Simulation summary

Compound; Symmetry; Case; Method; Remark; Work function [eV]
Hf2ZrC2N; P-3m1; (11-20) surface, 9.8 Å film; DFT (PBEsol); -; 3.45
Sc3Rh2In3; P-62m; (10-10) surface, 6.4 Å film; rMS-RPBEl; -; 3.45
RuCoNi2; P-6m2; (11-20) surface, thickness t = 5.1 Å; HISS; doubtful: the run may have ended in a false, metastable or unconverged electronic or spin state; 4.28
Ti3Ni5; P4/mmm; (110) surface, 10.8 Å film; DFT (PBEsol); -; 4.39
NiCuAl2; R3m; (11-20) surface, thickness t = 5.5 Å; SOGGA; -; 4.42
ZrTi2C3; I4/mmm; (110) surface, 8.9 Å film; HSEsol; -; 4.31
Y2SiSe; R-3m; (11-20) surface, thickness t = 8.1 Å; r2SCAN+rVV10; -; 3.77
MAX-phase V2GaC; -; (10-10) surface, thickness t = 7.5 Å; HISS; -; 3.91
Mo2RhNi; Pmmm; (110) surface, 8.8 Å film; DFT (r2SCAN); -; 4.90
Nb2Co; -; film with its surfaces parallel to the (101) planes, approximately 10 Å thick, with Ni on the outermost Co sites; DFT (PBEsol); -; 4.16
WCr; P4/nmm; (001) surface, thickness t = 18.0 Å; DFT (r2SCAN); -; 4.29
Y2Pt4InAl; -; film with its surfaces parallel to the (10-10) planes, approximately 8 Å thick, with Ni on the outermost Pt sites; DFT (PBEsol); -; 3.59